Calculated properties

Calculations on a (1 0 0)-oriented CuAuSn surface in I4/mmm (8.1 Å film) with DFT (PBEsol) yield a vacuum work function of 4.45 eV.
Calculations on a nanosheet of ordered Zr0.5Ti0.5Se2 in P2/m (3 layers) with DFT-LDA yield a vacuum work function of 5.67 eV.
With AM05, we obtain for Mo4GaS8 in F-43m a total magnetic moment per atom of 0.00 μB/atom.
Calculations on a (11-20)-oriented Mg3SSe2 surface in P3m1 (6.2 Å film) with DFT-LDA yield an ionization energy of 6.09 eV.
Calculations on L11 NiCu in R-3m with DFT (PBEsol) (remark: doubtful) yield a density of states within about 0.2 eV of the Fermi energy of 0.846 states/eV per atom, a spin polarization near the Fermi level of -25.47 % and a max. atomic spin moment ms of 0.202 Bohr magnetons.
Calculations on Sb substituting for Si (site 2 of 2) in CoNiSi2 in Pmn21 (under -1.5% of biaxial strain in the (100) plane (on the ordered crystal's own axes), 6.25% Sb) with r2SCAN meta-GGA yield a density of states within about 0.4 eV of the Fermi energy of 0.276 states/eV per atom.
With DFT (PBEsol), we obtain for substitutional In on the Ir site (In_{Ir}) in IrPtSi2 in P21/m (1 in 8) an a-axis lattice constant of 5.486 Å, a cell length b of 3.581 Å, a c of 6.016 Å, an average of the 10 shortest interatomic distances from the doping site of 2.721 Å and a ΔV_atom/V_atom of 1.788 %.
With r2SCAN+D3(BJ), we obtain for substitutional In on the Mg site (In_{Mg}) (site 2 of 3) in MgSnO2 in Pm (1 in 6) a M_tot per cell of 1 Bohr magnetons and a max. atomic spin moment ms of 0.079 Bohr magnetons.